Computed values

PBEsol on rescaled r2SCAN geometries (VASP) predicts that Sn on Al's site at the intrinsic stacking fault on (111) in AlN in F-43m (charge +1, relative to its site in the bulk on the polar fault's lower-energy side) (remark: not checked against measurements; uncertain by about 0.02 eV from the potential step across the fault) has a site energy ΔE in a hexagonal (h) stacking environment, 0.3 Å from the centre of the planar defect towards the cation-terminated face of 0.370 eV, a site energy at 2.2 Å from the fault center toward the anion face (hexagonal stacking) of 0.499 eV and a site energy ΔE in a cubic stacking environment, 2.8 Å from the centre of the planar defect towards the cation-terminated face of 0.121 eV. RPBE on rescaled PBEsol geometries gives a foreign Mn atom on the (111) crystal face of Ir in Fm-3m ((332) vicinal, no reconstruction, step B (close-packed, triangular microfacet), 12.5 Å terraces, 1 Mn/8.1 Å of step, vs. first-layer Mn_Ir at mid-terrace) (remark: not checked against measurements; a single point with large forces left, so relaxing it would change the energy) an E_site (solute replacing Ir at the step edge) of -0.33 eV, a substitutional site energy at a surface-layer Ir position at the step bottom of 0.17 eV, a site energy as a step-attached adatom (extra Ir atom referenced to the bulk) of -0.04 eV and a site energy as a terrace adatom (extra Ir atom referenced to the bulk) of 0.54 eV. RPBE on rescaled r2SCAN geometries (VASP) predicts that Pt replacing Ag at the coherent twin interface with (111) twin plane in Ag in Fm-3m (referenced to the corresponding site in the bulk crystal) (remark: not checked against measurements) has a relative energy of the site with local hexagonal stacking at a distance of 0.0 Å from the middle of the fault of 0.014 eV and a segregation energy in a cubic-stacked layer 2.4 Å from the fault centre of 0.008 eV. RPBE on rescaled PBEsol geometries predicts that a foreign Ga atom on the (111) crystal face of Cu in Fm-3m ((332) vicinal, no reconstruction, step B (close-packed, triangular microfacet), 11.7 Å terraces, 1 Ga/7.6 Å of step, vs. first-layer Ga_Cu at mid-terrace) (remark: not checked against measurements; sensitive to the k-mesh) has an E_site (solute replacing Cu at the step edge) of -0.04 eV, a substitutional site energy at a surface-layer Cu position at the step bottom of 0.26 eV, a site energy as a step-attached adatom (extra Cu atom referenced to the bulk) of 0.25 eV and a site energy as a terrace adatom (extra Cu atom referenced to the bulk) of 0.65 eV.